{"compound": "fluorinated α-phase Al2O3(0001), 15.3 bridging fluorine atoms per square nanometre", "system": "recoil ejection of AlF3 from the surface, kick along the outward normal to the group AlF3 as a whole with ligands that it shared with its neighbours, which has 3 Al-O and 3 F-Al bonds to the surface and whose Al lies 0.84 Å below the highest atom, 1.37 nm² cell at 0 K, one trajectory after a recoil of 6.572 eV", "method": "r2SCAN molecular dynamics", "remark": "may be off, as the trajectory didn't conserve energy well", "AlF3 kinetic energy perpendicular to the surface at 15.09 fs [eV]": 3.94, "AlF3 kinetic energy perpendicular to the surface at 37.54 fs [eV]": 1.16, "AlF3 kinetic energy perpendicular to the surface at 79.54 fs [eV]": 0.36, "AlF3 kinetic energy perpendicular to the surface at 145.54 fs [eV]": 0.18, "AlF3 kinetic energy perpendicular to the surface at 223.53 fs [eV]": 0.17}